{"compound": "Hf-doped cubic SrTiO3 (Pm-3m) with 12.5% of the Ti sites substituted (2.1×10²¹ cm⁻³)", "system": "periodic charge-neutral doping, pristine r2SCAN lattice constants, SOC not included", "method": "HSE06 on r²SCAN geometries", "remark": "not checked against measurements; forms that distort the whole host were lower", "band velocity relative to the undoped band's (corrected for the array's band folding, conduction band, at the level that one electron per dopant would reach)": 0.99, "spectral weight kept by the unfolded band (conduction band, at the level that one electron per dopant would reach) [%]": 94, "share of the band on Hf (conduction band, at the level that one electron per dopant would reach) [%]": 3.9, "share of the band on the replaced atom before doping (conduction band, at the level that one electron per dopant would reach) [%]": 12}
{"compound": "P-4m2 InAlP2 with 3.4×10²⁰ C atoms/cm³ occupying 3.12% of the In positions", "system": "ordered alloy host, neutral periodic dopants, undoped r2SCAN lattice kept, Wyckoff site symmetry m, no SOC", "method": "r2SCAN meta-GGA", "remark": "not checked against measurements; another form is close in energy, and other methods may prefer it", "band velocity relative to the undoped band's (corrected for the array's band folding, conduction band, at the level that one electron per dopant would reach)": 0.85, "spectral weight kept by the unfolded band (conduction band, at the level that one electron per dopant would reach) [%]": 69, "share of the band on C (conduction band, at the level that one electron per dopant would reach) [%]": 2.7, "share of the band on the replaced atom before doping (conduction band, at the level that one electron per dopant would reach) [%]": 1.4}
{"compound": "R3m phase of InGaZnO4 with germanium impurities occupying 4% of the gallium lattice sites (4.9×10²⁰ per cm³)", "system": "gallium and zinc occupying different crystal layers, neutral dopant superlattice, r2SCAN cell parameters of the undoped host, SOC excluded", "method": "TASK on r²SCAN geometries", "remark": "not checked against measurements", "band velocity relative to the undoped band's (corrected for the array's band folding, at the Fermi surface)": 1.01, "spectral weight kept by the unfolded band (at the Fermi surface) [%]": 98, "share of the band on Ge (at the Fermi surface) [%]": 2.1, "share of the band on the replaced atom before doping (at the Fermi surface) [%]": 0.8}
{"compound": "Ti-doped Si (Fd-3m, 3.9×10²⁰ cm⁻³, 0.781 at.% substitutional Ti)", "system": "periodic charge-neutral doping, pristine r2SCAN lattice constants, SOC not included", "method": "HSE06 on r²SCAN geometries", "remark": "not checked against measurements", "band velocity relative to the undoped band's (corrected for the array's band folding, conduction band, at the level that one electron per dopant would reach)": 0.95, "spectral weight kept by the unfolded band (conduction band, at the level that one electron per dopant would reach) [%]": 78, "share of the band on Ti (conduction band, at the level that one electron per dopant would reach) [%]": 22, "share of the band on the replaced atom before doping (conduction band, at the level that one electron per dopant would reach) [%]": 0.8}
{"compound": "γ-InSe (R3m) with 2 % of the In atoms substituted by Sn, i.e. 3.4×10²⁰ Sn per cm³", "system": "bulk layered crystal, periodic array of neutral dopants, site beside 3 Se and 1 In (in its layer's upper half, along z), at the undoped r2SCAN+rVV10 lattice, site symmetry m, no spin-orbit coupling", "method": "r²SCAN on r²SCAN+rVV10 geometries", "remark": "not checked against measurements; another form is close in energy, and other methods may prefer it; its carriers are neither clearly free nor bound", "band velocity relative to the undoped band's (corrected for the array's band folding, conduction band, at the level that one electron per dopant would reach)": 0.95, "spectral weight kept by the unfolded band (conduction band, at the level that one electron per dopant would reach) [%]": 90, "share of the band on Sn (conduction band, at the level that one electron per dopant would reach) [%]": 2.7, "share of the band on the replaced atom before doping (conduction band, at the level that one electron per dopant would reach) [%]": 0.8}
{"compound": "F-43m InAs host with yttrium incorporated at 1.56% of the indium lattice positions (2.8×10²⁰ cm⁻³)", "system": "without spin-orbit coupling, r2SCAN+rVV10 cell size and shape kept as before doping, periodically spaced neutral dopants", "method": "TASK on r²SCAN geometries", "remark": "not checked against measurements", "band velocity relative to the undoped band's (corrected for the array's band folding, conduction band, at the level that one electron per dopant would reach)": 0.99, "spectral weight kept by the unfolded band (conduction band, at the level that one electron per dopant would reach) [%]": 96, "share of the band on Y (conduction band, at the level that one electron per dopant would reach) [%]": 0.5, "share of the band on the replaced atom before doping (conduction band, at the level that one electron per dopant would reach) [%]": 0.9}
{"compound": "F-43m GaSb host with boron incorporated at 3.12% of the gallium lattice positions (5.5×10²⁰ cm⁻³)", "system": "without spin-orbit coupling, r2SCAN+rVV10 cell size and shape kept as before doping, periodically spaced neutral dopants", "method": "r2SCAN meta-GGA", "remark": "not checked against measurements", "band velocity relative to the undoped band's (corrected for the array's band folding, conduction band, at the level that one electron per dopant would reach)": 0.98, "spectral weight kept by the unfolded band (conduction band, at the level that one electron per dopant would reach) [%]": 89, "share of the band on B (conduction band, at the level that one electron per dopant would reach) [%]": 3.1, "share of the band on the replaced atom before doping (conduction band, at the level that one electron per dopant would reach) [%]": 1.5}
{"compound": "F-43m InSb host with sulfur incorporated at 3.12% of the antimony lattice positions (4.5×10²⁰ cm⁻³)", "system": "without spin-orbit coupling, r2SCAN+rVV10 cell size and shape kept as before doping, periodically spaced neutral dopants", "method": "r2SCAN meta-GGA", "remark": "not checked against measurements", "band velocity relative to the undoped band's (corrected for the array's band folding, at the Fermi surface)": 0.99, "spectral weight kept by the unfolded band (at the Fermi surface) [%]": 90, "share of the band on S (at the Fermi surface) [%]": 3.6, "share of the band on the replaced atom before doping (at the Fermi surface) [%]": 1.4}
{"compound": "F-43m BAs host with germanium incorporated at 1.56% of the boron lattice positions (5.7×10²⁰ cm⁻³)", "system": "periodic charge-neutral doping, pristine r2SCAN lattice constants, SOC not included", "method": "TASK on r²SCAN geometries", "remark": "not checked against measurements; the mass is rough, as the band is strongly mixed", "band velocity relative to the undoped band's (corrected for the array's band folding, at the Fermi surface)": 0.99}
{"compound": "P-4m2 Si3Ge with 7.5×10²⁰ Pb atoms/cm³ occupying 2.08% of the Si positions", "system": "ordered alloy, charge-neutral dopants repeated periodically, Si_2Ge_2-coordinated site, cell at the pristine-host r2SCAN lattice, site symmetry mm2 (C2v), spin-orbit omitted", "method": "HSE06 on r²SCAN geometries", "remark": "not checked against measurements; another form is close in energy, and other methods may prefer it", "band velocity relative to the undoped band's (corrected for the array's band folding, conduction band, at the level that one electron per dopant would reach)": 1, "spectral weight kept by the unfolded band (conduction band, at the level that one electron per dopant would reach) [%]": 97, "share of the band on Pb (conduction band, at the level that one electron per dopant would reach) [%]": 2.5, "share of the band on the replaced atom before doping (conduction band, at the level that one electron per dopant would reach) [%]": 1.5}
{"compound": "2H-MoSe2 (P63/mmc) with Br on 2.08% of the Se sites (6.7×10²⁰ cm⁻³)", "system": "bulk layered crystal, periodic array of neutral dopants, at the undoped r2SCAN+rVV10 lattice, no spin-orbit coupling", "method": "TASK on r²SCAN+rVV10 geometries", "remark": "not checked against measurements; its carriers are neither clearly free nor bound", "band velocity relative to the undoped band's (corrected for the array's band folding, conduction band, at the level that one electron per dopant would reach)": 1.02, "spectral weight kept by the unfolded band (conduction band, at the level that one electron per dopant would reach) [%]": 81, "share of the band on Br (conduction band, at the level that one electron per dopant would reach) [%]": 0.8, "share of the band on the replaced atom before doping (conduction band, at the level that one electron per dopant would reach) [%]": 0.5}
{"compound": "Pb-doped Ge (Fd-3m, 3.4×10²⁰ cm⁻³, 0.781 at.% substitutional Pb)", "system": "periodically repeated neutral dopants, lattice constants fixed at the undoped r2SCAN values, no SOC, L-point conduction band edge", "method": "TASK on r²SCAN geometries", "remark": "not checked against measurements", "band velocity relative to the undoped band's (corrected for the array's band folding, conduction band, at the level that one electron per dopant would reach)": 1, "spectral weight kept by the unfolded band (conduction band, at the level that one electron per dopant would reach) [%]": 99, "share of the band on Pb (conduction band, at the level that one electron per dopant would reach) [%]": 0.6, "share of the band on the replaced atom before doping (conduction band, at the level that one electron per dopant would reach) [%]": 0.8}
{"compound": "MgZnO2 (Pmc2₁) with 3.12% Sb on the Mg site, 6.6×10²⁰ Sb atoms/cm³", "system": "non-SOC calculation, ordered alloy host at its undoped r2SCAN lattice constants, periodic neutral impurity array", "method": "r2SCAN meta-GGA", "remark": "not checked against measurements", "band velocity relative to the undoped band's (corrected for the array's band folding, at the Fermi surface)": 0.85, "spectral weight kept by the unfolded band (at the Fermi surface) [%]": 82, "share of the band on Sb (at the Fermi surface) [%]": 6.6, "share of the band on the replaced atom before doping (at the Fermi surface) [%]": 0.3}
{"compound": "Fd-3m diamond doped to a level of 2.8×10²¹/cm³ by replacing 1.56% of its C with As", "system": "periodic charge-neutral doping, pristine r2SCAN lattice constants, SOC not included", "method": "r2SCAN meta-GGA", "remark": "not checked against measurements", "band velocity relative to the undoped band's (corrected for the array's band folding, at the Fermi surface)": 0.93, "spectral weight kept by the unfolded band (at the Fermi surface) [%]": 93, "share of the band on As (at the Fermi surface) [%]": 8.6, "share of the band on the replaced atom before doping (at the Fermi surface) [%]": 1.6}
{"compound": "F-43m InAs host with chlorine incorporated at 3.12% of the arsenic lattice positions (5.6×10²⁰ cm⁻³)", "system": "periodic array of neutral dopants, at the undoped r2SCAN+rVV10 lattice, site symmetry mm2, no spin-orbit coupling", "method": "r2SCAN meta-GGA", "remark": "not checked against measurements; the host is distorted throughout the cell", "band velocity relative to the undoped band's (corrected for the array's band folding, conduction band, at the level that one electron per dopant would reach)": 0.83, "spectral weight kept by the unfolded band (conduction band, at the level that one electron per dopant would reach) [%]": 75, "share of the band on Cl (conduction band, at the level that one electron per dopant would reach) [%]": 0.4, "share of the band on the replaced atom before doping (conduction band, at the level that one electron per dopant would reach) [%]": 1.1}
{"compound": "monoclinic β-Ga2O3 (C2/m) with 4.17% of the Ga atoms replaced by Lu (1.6×10²¹ cm⁻³)", "system": "neutral dopants periodically arranged on Cs sites with 6-fold oxygen coordination, undoped lattice constants from r2SCAN, SOC omitted", "method": "TASK on r²SCAN geometries", "remark": "not checked against measurements", "band velocity relative to the undoped band's (corrected for the array's band folding, conduction band, at the level that one electron per dopant would reach)": 1, "spectral weight kept by the unfolded band (conduction band, at the level that one electron per dopant would reach) [%]": 96, "share of the band on Lu (conduction band, at the level that one electron per dopant would reach) [%]": 0.7, "share of the band on the replaced atom before doping (conduction band, at the level that one electron per dopant would reach) [%]": 2.1}
{"compound": "Ta_Sn-doped Zn2SnO4 (P4122) at 25% site fraction, 3.1×10²¹ Ta/cm³", "system": "periodic charge-neutral doping, pristine r2SCAN lattice constants, SOC not included", "method": "r2SCAN meta-GGA", "remark": "not checked against measurements; the mass is rough, as the band is strongly mixed", "band velocity relative to the undoped band's (corrected for the array's band folding, at the Fermi surface)": 0.78}
{"compound": "MgZnO2 (Pmc21) with In replacing 12.5% of the Zn atoms, i.e. 2.6×10²¹ In atoms per cm³", "system": "non-SOC calculation, ordered alloy host at its undoped r2SCAN lattice constants, periodic neutral impurity array", "method": "LAK on r²SCAN geometries", "remark": "not checked against measurements", "band velocity relative to the undoped band's (corrected for the array's band folding, at the Fermi surface)": 0.96, "spectral weight kept by the unfolded band (at the Fermi surface) [%]": 76, "share of the band on In (at the Fermi surface) [%]": 27, "share of the band on the replaced atom before doping (at the Fermi surface) [%]": 4.0}
{"compound": "2H-WSe2 (space group P63/mmc) doped with 2.0×10²¹ cm⁻³ vanadium occupying 12.5% of the tungsten sites", "system": "layered crystal in bulk form, neutral dopant superlattice, r2SCAN+rVV10 cell parameters of the undoped host, SOC excluded", "method": "r²SCAN on r²SCAN+rVV10 geometries", "remark": "not checked against measurements; the mass is rough, as the band is strongly mixed", "band velocity relative to the undoped band's (corrected for the array's band folding, at the Fermi surface)": 0.91}
{"compound": "F-43m InSb host with zinc incorporated at 3.12% of the indium lattice positions (4.5×10²⁰ cm⁻³)", "system": "without spin-orbit coupling, r2SCAN+rVV10 cell size and shape kept as before doping, periodically spaced neutral dopants", "method": "LAK on r²SCAN geometries", "remark": "not checked against measurements", "band velocity relative to the undoped band's (corrected for the array's band folding, at the Fermi surface)": 0.99, "spectral weight kept by the unfolded band (at the Fermi surface) [%]": 99, "share of the band on Zn (at the Fermi surface) [%]": 1.0, "share of the band on the replaced atom before doping (at the Fermi surface) [%]": 0.7}
{"compound": "rutile GeO2 (P42/mnm) with Ti/(Ti+Ge) = 2.08% (7.5×10²⁰ cm⁻³)", "system": "periodic charge-neutral doping, pristine r2SCAN lattice constants, SOC not included", "method": "r2SCAN meta-GGA", "remark": "not checked against measurements", "band velocity relative to the undoped band's (corrected for the array's band folding, conduction band, at the level that one electron per dopant would reach)": 0.97, "spectral weight kept by the unfolded band (conduction band, at the level that one electron per dopant would reach) [%]": 97, "share of the band on Ti (conduction band, at the level that one electron per dopant would reach) [%]": 0.4, "share of the band on the replaced atom before doping (conduction band, at the level that one electron per dopant would reach) [%]": 1.2}
{"compound": "Be-doped BP (F-43m, 3.12% of B sites substituted, 1.3×10²¹ cm⁻³)", "system": "periodic charge-neutral doping, pristine r2SCAN lattice constants, SOC not included", "method": "TASK on r²SCAN geometries", "remark": "not checked against measurements", "band velocity relative to the undoped band's (corrected for the array's band folding, at the Fermi surface)": 0.98, "spectral weight kept by the unfolded band (at the Fermi surface) [%]": 91, "share of the band on Be (at the Fermi surface) [%]": 3.2, "share of the band on the replaced atom before doping (at the Fermi surface) [%]": 1.3}
{"compound": "F-43m BP host with silicon incorporated at 1.56% of the phosphorus lattice positions (6.7×10²⁰ cm⁻³)", "system": "periodic charge-neutral doping, pristine r2SCAN lattice constants, SOC not included", "method": "TASK on r²SCAN geometries", "remark": "not checked against measurements", "band velocity relative to the undoped band's (corrected for the array's band folding, at the Fermi surface)": 0.96, "spectral weight kept by the unfolded band (at the Fermi surface) [%]": 91, "share of the band on Si (at the Fermi surface) [%]": 2.9, "share of the band on the replaced atom before doping (at the Fermi surface) [%]": 0.9}
{"compound": "cubic In2O3 (space group Ia-3) in which F replaces 1.04% of the O atoms (4.8×10²⁰ cm⁻³)", "system": "periodic charge-neutral doping, pristine r2SCAN lattice constants, SOC not included", "method": "r2SCAN meta-GGA", "remark": "not checked against measurements", "band velocity relative to the undoped band's (corrected for the array's band folding, at the Fermi surface)": 1, "spectral weight kept by the unfolded band (at the Fermi surface) [%]": 99, "share of the band on F (at the Fermi surface) [%]": 0.2, "share of the band on the replaced atom before doping (at the Fermi surface) [%]": 0.4}